At the LDA level, a (100) slab of monoclinic cesium zinc indium phosphide CsZnInP<sub>2</sub> [#12] (13.3 Å thick film) shows a conduction band minimum below the vacuum level of 3.14 eV.